Computed values

At the SOGGA level, a sheet of In3Ga3STe5 [Cm] (1 layer) shows a calculated minimum direct energy gap of 1.169 eV.
According to rVV10, AuCoF6 [P-1] has a V/N of 13.7 Å3/atom.
According to rev-vdW-DF2, a neutral Mg-on-Al antisite (Mg<sub>Al</sub>) in Ca<sub>3</sub>Mg<sub>2</sub>Al [P2/m] (48-atom cell) has a D(E) averaged from about 0.4 eV below to about 0.4 eV above E<sub>F</sub> of 0.657 states/eV per atom.
At the HSE06 level, BaRh<sub>2</sub>Ga<sub>5</sub> [C2/m] shows a D(E) averaged from about 0.4 eV below to about 0.4 eV above E<sub>F</sub> of 0.378 states/eV per atom.
According to r²SCAN, a HfNi<sub>2</sub>As<sub>2</sub>(11-20) slab [P-3m1] (7.9 Å film) has a γ<sub>surf</sub> of 1.34 J/m².
According to r²SCAN, a Cs<sub>2</sub>MoOBr<sub>5</sub>(1 0 0) slab [I4mm] (3.7 Å film) has a net spin moment of 0.11 μ_B/atom.
At the HSEsol level, a Ga atom occupying a Ge lattice site (Ga<sub>Ge</sub>) (site 2 of 3) in Ca<sub>2</sub>Cu<sub>3</sub>AlGe<sub>4</sub> [P-4m2] (5% Ga) shows a D(E) averaged from about 0.4 eV below to about 0.4 eV above E<sub>F</sub> of 0.206 states/eV per atom.
According to r2SCAN+rVV10, a Te atom occupying a Br lattice site (Te<sub>Br</sub>) (site 2 of 2) in FeZrBr<sub>6</sub> [C2/m] (1 in 24) (remark: doubtful: the run may have ended in a false, metastable or unconverged electronic or spin state) has a maximum spin magnetic moment on a single atom of 3.599 μ_B.
At the vdW-DF2 level, a TiNb<sub>3</sub>Ga<sub>2</sub>(1 0 0) slab [Cmmm] (10.7 Å film) shows a D(E) averaged from about 0.2 eV below to about 0.2 eV above E<sub>F</sub> of 0.894 states/eV per atom.
According to r²SCAN, Y<sub>2</sub>Pd<sub>2</sub>Pt<sub>4</sub>Si [C2/m] has a ΔH<sub>f</sub> of -1.12 eV atom⁻¹.
At the rMGGAC level, a neutral Al-on-As antisite (next to 1 Al and 3 In) in In4Al3As7 [Imm2] (28-atom cell) shows a calculated largest spacing between adjacent energy levels near the Fermi level of 0.674 eV and a calculated HOMO-LUMO gap of 0.000 eV.
At the PBEsol level, BiMoN3 [C2/c] shows a V/N of 16.0 Å3/atom.